Task: estimate the DD-RSH-CAM result for an iron dopant on an aluminum site (Fe_Al) in ordered In₀.₂₅Al₀.₇₅P (space group #215) (atomically ordered alloy) (remark: this method missed its lab check on levels).
Answer: emission width at 300 K (electron capture at charge 0) 0.25 eV

Q: What does HSE06 give for a nitrogen–silicon defect pair (N_O–Si_Zr) in monoclinic ZrO₂ (charge 0, spin 1/2, on the O site with 4 Zr at a mean 2.21 Å, about C1 symmetry, nucleus: O with 3 Zr at 2.04 to 2.12 Å, 2.64 Å from the atom with the most spin) (remark: this charge is never the stable one)?
A: The principal ¹⁷O hyperfine value (smallest in size) is -0.95 MHz, the principal ¹⁷O hyperfine value (middle in size) is -1.41 MHz, the principal ¹⁷O hyperfine value (largest in size) is -6.75 MHz and the core-polarization part of the isotropic ¹⁷O hyperfine coupling is 1.23 MHz.